Computed values

amorphous InGaZnO4 generated with a cooling rate of 3 K/ps, O atom (bonded to 2 Ga and 1 Zn; 3.16 Å from the defect) at an O vacancy (charge 0; the missing O was bonded to 2 Ga and 1 Zn; nearest metals Zn at 1.4 Å, Ga at 1.6 Å, Ga at 2.6 Å, Ga at 3.2 Å and Zn at 3.5 Å) / LAK on r2SCAN geometries (remark: such values missed their lab check; a learned potential made the glass) / quadrupole coupling C_Q of ¹⁷O 4.59 MHz